Crystal  Space group  System  Functional  Remark  Ionization energy [eV]  measured
anti-K2NiF4-type Ca$_{4}$P$_{2}$O(100) slab  -  4.5 Å slab  PBEsol0  -  3.77  -
Pd3P2S8  P-3m1  sheet, 1 layer  LDA  -  6.43  -
ordered Sn$_{0.5}$Ge$_{0.25}$Si$_{0.25}$(11$\bar{2}$0) slab  R3m  H-capped slab of thickness 8.7 Å  HSE06  -  4.96  -
ordered Ge$_{0.5}$Si$_{0.5}$O$_{2}$(001) slab  P$\bar{4}$2$_{1}$m  5.6 Å slab  PBE+D3  -  7.94  -
CsNC(010) slab  Amm2  14.4 Å slab  LDA  -  5.92  -
SiO$_{2}$(100) slab  P2$_{1}$  4.4 Å slab  RPBE  -  8.29  SiO2 (amorphous): ionisation energy = 9.4 eV
beta-NaS  P63/mmc  (11-20) surface, 6.8 Å film  PBE  -  4.14  -
ordered CuIn$_{0.5}$Al$_{0.5}$O$_{2}$(11$\bar{2}$0) slab  P$\bar{3}$m1  7.7 Å slab  PBEsol  -  4.57  -
NiO8Cl2  R-3  sheet, 2 layers  LDA+U  -  8.70  -
ordered Sn$_{0.5}$Ge$_{0.5}$(11$\bar{2}$0) slab  R$\bar{3}$m  H-capped slab of thickness 6.6 Å  PBE  -  4.71  -
HfO$_{2}$  -  (001) surface slab, thickness ~8 Å, W replacing the outermost Hf atoms  HSE06@PBE  -  4.33  -
rutile GeO2  P42/mnm  (001) surface, 4.3 Å film  PBEsol+D3(BJ)  -  6.87  -
ordered Cd$_{0.5}$Zn$_{0.5}$O(11$\bar{2}$0) slab  R3m  5.1 Å slab  HSE06  -  6.54  -
B2NP  -  (11-20) film, about 7 Å thick (on the ordered crystal's own axes), with Sb for the outermost P  PBEsol  -  4.46  -
Ge$_{2}$NPO(010) slab  Cc  12.4 Å slab  AM05  -  5.50  -
NaCoOTe  R3m  (11-20) surface, 9.8 Å film  r2SCAN  doubtful: the cells may differ in a second way, such as a distortion that only some of them made, so their differences needn't come from the stated change  4.05  -